| formula | space group | functional | result |
|---|---|---|---|
| AlCuHo | P-62m | r2SCAN | Ho 5d PDOS per atom integrated over occupied states 2.2; band center ε_5d − E_F of occupied Ho states -2.20 eV; Cu 3d PDOS per atom integrated over occupied states 9.7; band center ε_3d − E_F of occupied Cu states -3.52 eV; Al 3p PDOS per atom integrated over occupied states 2.5; band center ε_3p − E_F of occupied Al states -2.58 eV |
| C20H13BrO5 | P-1 | r2SCAN+rVV10 | Br 4p PDOS per atom integrated over occupied states 5.0; occupied Br 4p band centre relative to the VBM -2.14 eV |
| CsSb2F7 | C2/c | r2SCAN | Cs 5p PDOS per atom integrated over occupied states 6.0; occupied Cs 5p band centre relative to the VBM -5.60 eV; Sb 5s PDOS per atom integrated over occupied states 1.6; occupied Sb 5s band centre relative to the VBM -4.96 eV; Sb 5p PDOS per atom integrated over occupied states 1.2; occupied Sb 5p band centre relative to the VBM -3.49 eV |
| Y3AsSe2 | Immm | r2SCAN | Y 4d PDOS per atom integrated over occupied states 2.1; As 4s PDOS per atom integrated over occupied states 1.5; band center ε_4s − E_F of occupied As states -11.68 eV; As 4p PDOS per atom integrated over occupied states 3.9; band center ε_4p − E_F of occupied As states -3.53 eV; Se 4p PDOS per atom integrated over occupied states 4.6 |
| C11H14Ag2I3NS2 | P-1 | r2SCAN+rVV10 | Ag 4d PDOS per atom integrated over occupied states 9.9; occupied Ag 4d band centre relative to the VBM -2.87 eV; C 2p PDOS per atom integrated over occupied states 2.8; occupied C 2p band centre relative to the VBM -5.67 eV; N 2p PDOS per atom integrated over occupied states 2.6; occupied N 2p band centre relative to the VBM -6.46 eV |
| AuLaSi | P63/mmc | r2SCAN | Si 3p PDOS per atom integrated over occupied states 3.2; band center ε_3p − E_F of occupied Si states -2.45 eV |
| AsTe5 | Cmmm | r2SCAN+rVV10 | Te 5p PDOS per atom integrated over occupied states 4.0; band center ε_5p − E_F of occupied Te states -3.17 eV |
| Pa2CmO6 | P-3m1 | r2SCAN | number of electrons in occupied 5f states per curium atom 7.1; occupied Cm 5f band center relative to the Fermi level -3.36 eV; O 2p PDOS per atom integrated over occupied states 4.7; band center ε_2p − E_F of occupied O states -5.59 eV |